r2SCAN predicts that Al on the Ru site at the coincidence interface between RuAl(110) and Ta-terminated TaN(0001) in the WC structure (one antisite atom per 1.51 nm², matched at 6:10 surface cells, rotated by 24.7°, TaN strained by 1.6% and -0.5%) (remark: not checked against measurements; an idealized interface, with no sites tried inside the TaN) has a lowest segregation energy, referenced to a substitutional site in bulk RuAl (negative values favour segregation) of 0.22 eV. r2SCAN predicts that Ti diffusion by exchange with a vacancy in trigonal Ni$_{2}$Al$_{3}$ intermetallic in #164 (on Al's site, paired with a vacancy of Al, rich limits set by the pure elements or spontaneous vacancies, ignoring other compounds) (remark: this method missed its lab check; an upper bound; diffusion in real samples may be far faster) has a diffusion activation energy at the equilibrium vacancy concentration under Ni-rich conditions of 2.85 eV and a diffusion activation energy at the equilibrium vacancy concentration under Al-rich conditions of 3.92 eV. HISS + one-dimensional multiphonon theory with HSE06 coupling gives Be on Zr's site in monoclinic ZrO2 in P21/c (net spin 1 μB at charge -1 and 0 μB at charge -2) (remark: it has rearranged away from the named sites; one charge is never the lowest (negative U); the host also self-traps holes; from an extrapolated curve; near or past the s-wave limit, so it only shows fast capture; such values missed their lab check badly, and real capture can be far faster) a hole trapping cross-section at 300 K, direct multiphonon mechanism, trap charge -2 before capture of 6.5e-13 cm². r2SCAN predicts that a Ga atom (bonded to 4 O; 3.73 Å from the defect) at an O vacancy (charge +2; the missing O was bonded to 1 In and 2 Zn; nearest metals Zn at 1.9 Å, Zn at 2.2 Å, Zn at 2.6 Å, In at 3.0 Å and In at 3.4 Å) in amorphous mixed oxide of indium, gallium and zinc in the atomic proportions 1:1:4 (remark: not checked against measurements; a learned potential made the glass; without the cell's charged background, about 0.2 eV higher per unit of positive charge; with the core hole its sign may differ) has an initial-state Ga 1s core-level shift (CLS) from the mean Ga binding energy in the defect-free film of -0.10 eV and a change in the atom's initial-state Ga 1s binding energy on introducing the defect of -0.14 eV. HSE06 on r2SCAN geometries predicts that an O atom (bonded to 3 In; 2.77 Å from the defect) at an O vacancy holding two H (charge 0; as two H on metals; the missing O was bonded to 2 Ga; nearest metals Ga at 1.7 Å, Ga at 1.9 Å, Ga at 2.6 Å, In at 3.4 Å and In at 3.5 Å) in In-Ga-O in the amorphous phase (In:Ga at. ratio 1:2) (remark: such values missed their lab check; a learned potential made the glass; includes a lasting rearrangement of the glass) has a ¹⁷O quadrupolar coupling constant C_Q of 5.69 MHz. ωB97M-V//ωB97X-D3(BJ) gives the initial complex formed between In(CH$_{3}$)(OH)$_{2}$ and H$_{2}$O in the gas phase before protolytic cleavage to In(OH)$_{3}$ and CH$_{4}$ (singlet) (remark: not checked against measurements) an enthalpy at 298 K with respect to the infinitely separated reactants of -62.9 kJ mol⁻¹. r2SCAN on r2SCAN+rVV10 geometries gives a surface Ti atom (bonded to 5 N, and to N of the adsorbate; 0.2 Å above the adsorbate-free surface's top heavy atom) beside the adsorbed product of the step Zr(NMe2)4 → Zr(NMe2)3* + NMe2* on clean TiN(100) (coverage 0.86 per nm²) (remark: the program warned about the relaxation's electronic state; the product may have lower forms) a ground-state QTAIM charge of Ti of 1.96 e and a Bader atomic charge q(Ti) in the core-hole final state, hole charge counted of 1.59 e. PBEsol on HSE06 geometries predicts that a Cu interstitial complexed with a substitutional Ge impurity in Si (charge 0, spin 1/2, about C2v symmetry, nucleus: Si with 4 Si at 2.35 to 2.39 Å and 1 Cu at 2.42 Å, 2.42 Å from the atom with the most spin, mean of 2 alike) (remark: probably depends on the cell's size; the isotropic part lacks core polarization) has a ²⁹Si isotropic hf coupling (A$_{xx}$ + A$_{yy}$ + A$_{zz}$)/3 of -28.4 MHz and a ²⁹Si anisotropic hyperfine parameter b (with A∥ = a + 2b) of 0.09 MHz. r2SCAN predicts that V_O–F complex near the a-Al$_{2}$O$_{3}$/a-SiO$_{2}$ interface (2.6 Å into the amorphous Al2O3 from interface 1) (remark: one site in one model; a nearby site is lower; a lower state of another sort isn't counted; a lower structure may be missing; not checked against measurements) has a fluorine binding energy with respect to interstitial F 5.1 Å into amorphous Al$_{2}$O$_{3}$ (positive = bound), Fermi level at the valence-band maximum of amorphous Al$_{2}$O$_{3}$ of 2.39 eV. harmonic transition-state theory on r2SCAN+rVV10//rev-vdW-DF2 predicts that the reaction Rh(CH2CHCH2)(CO)* → Rh(CH2CHCH2)* + CO* on Si-terminated MnP-type RhSi(011) (axes b < a < c) precovered with 6.3 Cl per nm² (1.58 nm² cell) (remark: the same calculation in rev-vdW-DF2 missed its lab check on clean surfaces' barriers; the barrier may be far too high, as the path may not begin at the reactant's lowest pose) has a log10 k$_{fwd}$ (s⁻¹) at 200 °C of 1.4, a log10 k$_{fwd}$ (s⁻¹) at 300 °C of 3.4, a log10 k$_{fwd}$ (s⁻¹) at 400 °C of 4.9 and a log₁₀(k_−1/s⁻¹), reverse step, per site with θ = 1 for each reacting adsorbate, T = 300 °C of 1.7. r2SCAN gives an Al vacancy near the interface of Si3N4 on the polar faces of Al0.25Ga0.75N (3.9 Å into the Al0.25Ga0.75N from interface 2, the N face, (000-1), of Al0.25Ga0.75N against Si3N4, at a site bonded to 4 N) (remark: one site in one model; the defect moves or rebonds away from this site; the same calculation in HSE06 missed its lab check) a +3/+1 CTL relative to the Al$_{0.25}$Ga$_{0.75}$N VBM of 0.18 eV. transition-state theory with Eckart tunneling on PW6B95-D3(BJ)//ωB97X-D3(BJ) gives the gas-phase protolysis Ti(CH3)2Cp2 + HCOOH → Ti(HCOO)(CH3)2Cp + CpH (remark: the same calculation in ωB97M-V missed its lab check on rates; part of the path wasn't followed, so the barrier may be higher) a decadic logarithm of the reaction rate constant in cm³ per molecule per second at 100 °C in the high-pressure limit of -28.9, a decadic logarithm of the reaction rate constant in cm³ per molecule per second at 200 °C in the high-pressure limit of -26.0, a decadic logarithm of the reaction rate constant in cm³ per molecule per second at 300 °C in the high-pressure limit of -24.0 and a decadic logarithm of the reaction rate constant in cm³ per molecule per second at 400 °C in the high-pressure limit of -22.5. HSE06 + transition-state theory with r2SCAN prefactors gives hydrogen interstitial (H_i) in a-In-W-Zn-O with In:W:Zn = 3:1:2 (155-atom sample no. 1) (remark: a learned potential made the glass; the activation energy is too high, to judge by measurements on In-Ga-Zn oxides) an activation energy of the defect's diffusivity at charge +1, 100 to 400 °C of 1.00 eV and a log10 of the frequency factor D$_{0}$ for diffusion in cm²/s, charge +1, 100–400 °C of -2.0. LDA on r2SCAN+rVV10 geometries gives a short-circuited TiN(111)/Al$_{0.67}$Sc$_{0.33}$N(0001)/TiN(111) capacitor with a wurtzite film and Ti-terminated electrodes (8 cation planes thick, ordered alloy with zigzag chains of the rarer cation, rock-salt TiN strained to fit the film, abrupt single-domain model, with Pt in place of the metal of the electrode's first plane at its top interface) (remark: not checked against measurements; the electrode is strained by up to 5.6%; an electrode reconstructed) an interface-averaged electron Schottky barrier in the up-polarized state minus that in the down-polarized state of -0.16 eV and an energy difference between polarization states (up minus down) of -1.88 J/m². HSE06 on r2SCAN geometries gives an In atom (bonded to 5 O; to 6 O without the defect; 2.54 Å from the defect) at an O vacancy (charge +2; the missing O was bonded to 2 In and 1 Zn; nearest metals Zn at 2.3 Å, In at 2.5 Å, In at 2.9 Å, Zn at 3.2 Å and In at 3.2 Å) in In-Zn-O in the amorphous phase (In:Zn at. ratio 5:1) (remark: such values missed their lab check, which had only other elements; a learned potential made the glass; the sign means little, as η is near 1) a QCC C_Q for In-115 of -246 MHz. rev-vdW-DF2 gives adsorbed C$_{2}$H$_{5}$ on Mo(110) with preadsorbed F at 10.7 atoms/nm² (1.12 nm² cell) (remark: the layer rearranges into a higher form than its reference, and a lower one may exist; the layer has a lower arrangement that the search missed) a q$_{ads}$ (Bader) of -0.29 e, a Δφ on adsorption of -0.33 eV and a highest adsorbate normal-mode frequency (harmonic approximation) of 3046 cm-1. r2SCAN ΔSCF gives a substitutional W impurity at the Hf site complexed with a substitutional Si impurity at the Hf site in m-HfO$_{2}$ (charge +2, atom: O with 1 W at 1.87 Å and 2 Hf at 2.30 to 2.35 Å, 1.9 Å from the defect) (remark: such values missed their lab check) a ΔE$_{B}$(O 1s) relative to the same site in the perfect lattice of 0.42 eV, an O 1s binding energy minus its site-averaged value in the defect-free lattice of 0.67 eV, an O 1s BE shift due to initial-state effects, relative to the same lattice site in the pristine bulk of 0.89 eV and a ΔE$_{B}$(O 1s) due to final-state effects (vs. the same site in the pristine host) of -0.47 eV. PBEsol gives RP Sr$_{4}$Zr$_{3}$O$_{10}$ ((001) film at 0% biaxial strain, space group P21/c, the ideal Ruddlesden-Popper cell's axes a ≤ b) (remark: not checked against measurements; the Ruddlesden-Popper cell can't hold tilts that may lower it) a unit-cell dimension a of 4.100 angstrom, a length of lattice vector b of 4.100 angstrom, a lattice constant c of 28.963 angstrom, a cell volume divided by the number of formula units of 243.45 Å³, a mean octahedron–anion–octahedron bond angle of 156.2 degrees and a largest deviation of α, β or γ from 90° of 0.3 degrees. HISS predicts that interstitial C near the interface of nitrided SiO2 on 4H-SiC(11-20) (5.3 Å into the amorphous SiO2 from interface 2, bonded to 1 O + 1 Si at charge +2, bonded to 1 O + 2 Si at charge -1) (remark: one site in one model; shallow levels aren't counted; includes a wider rearrangement of the stack) has a most stable defect charge state at the valence-band edge of 4H-SiC of 2 e and a lowest-formation-energy charge state at the 4H-SiC conduction band minimum of 0.00 e. ωB97M-V/SMD//B3LYP-D4 gives the wet-etch step in which aqueous F⁻ breaks the Si-Ge bond of the SiGe cluster model SiH$_{2}$(GeH$_{3}$)-GeH$_{3}$ (4 further explicit waters, etchant at 1 mol/L, associative path) (remark: this method missed its lab check) a relative electronic energy of the product complex (separated reactants set to zero) of -69.3 kJ mol⁻¹. LDA on r2SCAN+rVV10 geometries gives a free-standing (111) slab of polar orthorhombic (Pca21) HfO$_{2}$ with 6 cation layers (polar axis c, 1×2 cell, with 2 × (OH⁻ added on the positive face and H⁺ added on the negative face), doped with 1 Si for Hf per 90 Å² cell, dopants in the outermost cation layer at the polarization's positive face) (remark: the same calculation in r2SCAN+rVV10 missed its lab check) a seg. energy vs. mid-slab position (negative = favourable) of -1.600 eV per Si. HSE06 (relaxed in HSE06) predicts that hydrogen interstitial (H_i) in a-In-Ga-Zn-O with In:Ga:Zn = 1:2:1 (171-atom sample no. 6, Fermi level at the conduction band minimum, against ½H2) (remark: a learned potential made the glass; the activation energy is too high, to judge by measurements) has a formation energy of the most stable site plus percolation barrier for migration, charge +1 of 0.18 eV. PBEsol on r2SCAN+rVV10 geometries gives an unsupported 6-cation-layer ZrO$_{2}$ (101) slab cleaved from the tetragonal P42/nmc phase (indexed on a 3.6 × 3.6 × 5.2 Å cell, with 2 H2O taken up on each face, doped with 1 Ge for Zr per 45 Å² cell, dopants in the middle layers) (remark: not checked against measurements; sensitive to the arrangement of H) a vacuum-level step change abs(ΔE$_{vac}$(doped) − ΔE$_{vac}$(undoped)) of 0.01 eV. RPBE on rescaled rev-vdW-DF2 geometries gives inward migration of P at the Al$_{3}$Ti(110) surface with Al termination (1.4 P atoms/nm², from its most stable site up to 2.15 Å deep to that 2.15 to 5 Å deep) (remark: not checked against measurements; a host atom moved far off its site; metastable, as a structure with a displaced host atom lies over 1 eV lower; the saddle leads to a state with a displaced host atom; not the effective barrier, as the route passes a lower minimum that would trap the atom) an energy of the saddle point relative to the starting site, without zero-point energy of 0.61 eV.